Computed values

compound, symmetry, case, theory, remark, result
otherwise H-passivated 4H-SiC(0001) surface with bilayer-high steps, -, "reaction H2O(g) → OH* + H* (dissociative adsorption; OH goes to the Si atom and H to the C atom) at an atom of a step's edge and a top atom bonded to it (bare C and bare Si), surface cell area 2.62 nm²", r2SCAN+rVV10, -, "O–Si distance for the bond formed in the reaction, in the product 1.65 Å; H–C distance for the bond formed in the reaction, in the product 1.10 Å"
ZrB2, P6/mmm, "dissolved W, rich limits set by the pure elements or spontaneous vacancies, ignoring other compounds", optB86b-vdW on r2SCAN geometries, not checked against measurements; may not be converged with the cell's size; this route is in doubt, "activation energy for interstitial diffusion at equilibrium under Zr-rich conditions, referenced to the most stable site 11.95 eV; activation energy for interstitial diffusion at equilibrium under B-rich conditions, referenced to the most stable site 15.11 eV"
rutile TiO2 with 1 Ge for Ti in 8 formula units, -, "(110) film clamped to the lattice of MoO2, space group Cm, the ideal rutile cell's axes a ≤ b", LDA, the same calculation in PBEsol on the r2SCAN+rVV10 structure missed its lab check; for one orientation of the dopants, electronic contribution to the permittivity along a 6.13; high-frequency dielectric constant along b 6.13; high-frequency relative permittivity parallel to the c axis 7.76
amorphous oxide with a metal composition of In:Ga:Zn = 1:3:2, -, "O atom (bonded to 1 In, 1 Ga and 2 Zn; to 2 Ga and 1 Zn without the defect; 3.49 Å from the defect) at an O vacancy holding one H (charge -1; as H on metal; the missing O was bonded to 1 In, 1 Ga and 1 Zn; nearest metals Zn at 1.8 Å, In at 2.3 Å, Ga at 2.8 Å, Zn at 3.2 Å and Ga at 3.5 Å)", LAK on r2SCAN geometries, "such values missed their lab check; a learned potential made the glass; metals trap two of the electrons, and in HSE06 such forms are almost never as stable as charge +1; includes a lasting rearrangement of the glass; the sign means little, as η is near 1", ¹⁷O quadrupole coupling constant (C_Q) 3.02 MHz
TaAs, I41md, "free-standing 0.67 nm thick (112) film, 6 atomic layers, unlike faces with the top one Ta-terminated, 300 K, current along [1-10]", RPBE on rescaled r2SCAN geometries, not checked against measurements; functionals differ widely on its moments, G_ball/W (ΔE_F = -0.2 eV) 2.47 G₀/nm; G_ball/W (ΔE_F = -0.1 eV) 2.57 G₀/nm; G_ball/W (ΔE_F = +0.1 eV) 2.44 G₀/nm; G_ball/W (ΔE_F = +0.2 eV) 2.82 G₀/nm
amorphous In-Ga oxide (In:Ga = 3:1), -, "O atom (neighbours Ga at 1.85 Å (which has 5 O), Ga at 1.92 Å (5 O), In at 2.19 Å (6 O)), defect-free, quenched sample 4, 1 eV broadening, energy scale calibrated to ZnO's measured peak", LAK with a full core hole on r2SCAN geometries, not checked against measurements; a learned potential made the glass, absolute height of the 1st of 3 peaks in the oxygen K-edge absorption spectrum 1.15 Mb; X-ray absorption cross-section σ at the 2nd of 3 O K-edge peaks 0.74 Mb; photoabsorption cross-section σ at the 3rd of 3 O K-edge peaks 0.48 Mb
HNEt2 adsorbed on bare Mo(110), -, molecularly adsorbed at 0.89 per nm², rev-vdW-DF2, the same calculation in r2SCAN+rVV10 missed its lab check, E_ads (negative for stable adsorption) -1.34 eV
Si-O bond breaking by H3PO4(aq) plus H3O⁺(aq) in SiO2 modeled as a Si(OSiH3)(OH)2-OSiH3 cluster, -, "reactants plus 3 explicit H2O, preformed etchant complex conc. 1 M, associative mechanism", LC-ωPBE-D3(BJ)/SMD//B3LYP-D4, this method missed its lab check, Gibbs free energy of activation ΔG‡ at 25 °C for the greatest climb from the reactants or any previously reached minimum 63.6 kJ mol⁻¹; log10 of the Eyring rate constant per bond (s⁻¹) at 25 °C and 1 M preassociated etchant 1.6
a-InGaZnO4 at a low density of 5.24 g/cm³, -, "H atom (neighbours In at 1.77 Å (which has 4 O); nearest O at 2.69 and 2.79 Å) at interstitial H (charge -1; as H on metal; nearest metals In at 1.8 Å, In at 2.9 Å, Zn at 3.3 Å, In at 3.4 Å and Zn at 3.5 Å)", r²SCAN, "such values missed their lab check, which had only other elements; a learned potential made the glass; usually not the lowest form at this charge", ²H quadrupole coupling C_Q (eQV_zz/h) 0.050 MHz; electric field gradient asymmetry parameter 0.13
gaseous MoHI2, -, -, PBE0-D3(BJ), -, central-atom-to-ligand Mo-H distance 1.684 Å; central-atom-to-ligand Mo-I distance 2.584 Å; intrinsic atomic orbital charge on the central Mo 0.71 e; Bader partial charge on the Mo centre 1.13 e
α-quartz SiO2, P3221, "Hg on Si's site, net spin 0 μB at charge 0 and 1 μB at charge -1, in a metastable form at charge 0", r²SCAN, "a lower electronic state was found; one vibration describes it poorly; such barriers missed their lab check, and real ones can be far lower", "height of the crossing point above the initial-state minimum in the configuration coordinate diagram, hole capture at q = -1 0.39 eV; E_b (Marcus), hole capture, q = -1 0.08 eV"
I elimination from adsorbed cyclo[CH(SiI)CHCHCHCH] to adsorbed cyclo[CH(Si)CHCHCHCH] plus adsorbed I on the Si-terminated NbSi2(10-12) surface, -, -, harmonic transition-state theory on rev-vdW-DF2, this method missed its lab check on barriers, "lg(k_fwd/s⁻¹) at 200 °C 9.5; lg(k_fwd/s⁻¹) at 300 °C 10.5; lg(k_fwd/s⁻¹) at 400 °C 11.1; log10 k_b (s⁻¹ per site, unit coverages) at 300 °C 3.5"
"freestanding Ga2O3 membrane with (001) faces and 6 cation layers, taken from the β polymorph (C2/m)", -, "orientation referred to a 12.2 Å × 3.0 Å × 5.8 Å cell, 2×1 periodic cell, after adsorption of 4 HF per 37 Å² on each face", LDA on r2SCAN+rVV10 geometries, not checked against measurements, "γ_surf (mean of both faces, relative to the crystal and free HF at 0 K) -1.2 J/m²; energy relative to the bulk β (C2/m) phase and free HF at 0 K -239.4 meV per cation; ΔE per adsorbed HF with respect to the clean film (negative when adsorption is favored) -1.705 eV"
gas-phase reaction Ag(hfac)(NMe3) → Ag(hfac) + NMe3, -, hfac: hexafluoroacetylacetonato, PBE0-D3(BJ), -, "R(Ag-N_LG) in the reactant, LG = leaving group 2.195 Å; total Wiberg-Mayer bond index to the leaving ligand 0.29; relaxed stretching force constant of the bond being broken 100 N/m; QTAIM charge of the leaving ligand in the reactant 0.18 e; electronic dissociation energy to frozen fragments 133 kJ mol⁻¹"
clean tungsten (110) surface, -, "reaction HfCp(NMe2)3 → Hf(C5H5)(NMe2)2* + NMe2* (HfCp(NMe2)3 = (cyclopentadienyl)tris(dimethylamido)hafnium) at a full inhibitor layer of methanethiol (bound by MeSH → CH3S* + ½ H2; 8.1 per nm²), 1.48 nm² surface unit cell", optB88-vdW//r2SCAN+rVV10, "not checked against measurements; a surface atom is drawn up, over an unknown barrier; from a constrained structure, not a true saddle", "E_TS relative to the separated reactants 4.95 eV; barrier height measured from the adsorbed state 5.85 eV; transition-state energy difference between the inhibited and uninhibited surfaces (inhibited − uninhibited, each at its best site) 7.18 eV"
elementary step SiH2CH3* → SiHCH3* + H* at the Co/Si-terminated (100) surface of CoSi, -, -, rev-vdW-DF2, not checked against measurements, "reaction energy relative to isolated adsorbed species, without coadsorbate interactions -0.05 eV"